First-principles data

Within PET-OMat-S (machine-learned potential), double perovskite barium yttrium tantalate [Fm3̄m, cubic] (uniaxial strain ∥ [110]: +1%) is found to have a volume of 15.6 Å³ per atom.
LaNi₂Si₂ [I4/mmm, tetragonal] (at a pressure of 3 GPa) was studied in DFT-PBE, where its calculated band gap equals 0.00 eV.
Gd₉Nb₄As [P6₃/mmc, hexagonal] was studied in PBE+U, where its net moment equals 5.17 μB per atom.
GaB₄N₅ [R3m, rhombohedral] (+1% (101̄0) biaxial strain) was studied in PET-OMat-S (machine-learned potential), where its energy relative to the unstrained cell equals 3.323 meV/atom and its mean in-plane stress, positive in tension equals 7.367 GPa.